compound	system	functional	remark	Ti 2p3/2 chemical shift referenced to the substrate's own Ti 2p3/2 line [eV]
clean anatase TiO<sub>2</sub>(101)	surface Ti atom (bonded to 5 O, and to N of the adsorbate; 0.7 Å below the adsorbate-free surface's top heavy atom; one of 2 alike) beside intact adsorbed SiH(NMe2)3, coverage 0.86 per nm²	HSE06 ΔSCF on r2SCAN+rVV10 geometries	its lab check passed, but had no case like this; at best metastable, as a reacted form is lower; less sure, as electrons probably drifted into a level that the hole pulls down; less sure for a transition metal in a compound	-0.12
clean TiN(100) surface	surface Ti atom (bonded to 5 N, and to N of the adsorbate; 0.2 Å above the adsorbate-free surface's top heavy atom) beside the adsorbed product of the step Zr(NEtMe)4 → Zr(NEtMe)3* + NEtMe*, coverage 0.86 per nm²	RPBE ΔSCF on r2SCAN+rVV10 geometries	its lab check passed, but had no case like this; the product may have lower forms	0.43